Computed values

When the reaction OH* + BuSH → SBu* + H2O (BuSH = butanethiol) on hydroxylated m-ZrO2(-111) with 4.5 bridging OH/nm² (1.33 nm² cell, gas at 10 Pa) is calculated with transition-state theory on ωB97M-V//r2SCAN+rVV10 (remark: r2SCAN+rVV10 missed its lab check on sticking probabilities; includes a rearrangement of the surface; no saddle was found), the log10 of the net rate per site in s⁻¹ at 150 °C, ignoring competing reactions is 4.0, the log10 of the net rate per site in s⁻¹ at 250 °C, ignoring competing reactions is 3.8, the log10 of the net rate per site in s⁻¹ at 350 °C, ignoring competing reactions is 3.6 and the log10 of the net rate per site in s⁻¹ at 450 °C, ignoring competing reactions is 3.5.

We ran r2SCAN+rVV10 on an inhibitor layer of hexafluoroacetylacetone (enol) (bound by Hhfac → C5HO2F6* + ½ H2) on clean (100) surface of TiN (1.78 nm² cell, 0.6 molecules per nm²) and found that its covered area fraction (van der Waals spheres) is 0.26, its diameter of the largest gap in the layer is 9.9 Å and its mean z_top of the molecules above the surface is 4.1 Å.